DFT results

YAg2 (space group I4/mmm, no. 139), (001) slab, terminated by Ag over Y by r2SCAN meta-GGA => vertical relaxation of surface silver (negative towards the centre of the slab) 0.03 Å
VRuAs (space group F-43m), Te on As's site by r2SCAN with HSE06 band edges (remark: further charges may be stable) => (+1/0) thermodynamic transition level above the valence band edge 1.16 eV, donor ionization energy (+1/0) 0.01 eV